Calculations on HfNiSi4 (space group R-3m, rhombohedral) with PBE (remark: doubtful: it includes the strain energy of another functional's geometry) yield an energy of formation of -0.4 eV per atom. Calculations on tetragonal HfO2 ((001)-plane biaxial strain: -2%) with PBEsol yield a lowest optical phonon at the zone centre (negative if imaginary) of 113.8 cm⁻¹ and a mean electronic relative permittivity of 5.129. Measurements on unstrained HfO2 (phase not stated) find an electronic permittivity of 4 (refractive index squared). With PBE, we obtain for B20 AlPt (space group P213, cubic) (remark: doubtful: it includes the strain energy of another functional's geometry) an energy of formation of -1.0 eV per atom. Experimentally, it has a formation enthalpy of -47.95 kcal/mol (298 K). With PBE, we obtain for BaPbSn2O6 (space group Pmm2, orthorhombic) a volume of 14 Å³ per atom.